Simulation summary

At the r2SCAN level, the substitutional Si-Ti pair (both on Cu sites) in copper (space group #225) (108-site cell, d_pair = 2.63 Å, site-to-site distance 2.53 Å, 4 host neighbors in common) shows a minimum Ti-Cu distance of 2.55 Å and a displacement of Ti from the ideal lattice site of 0.02 Å.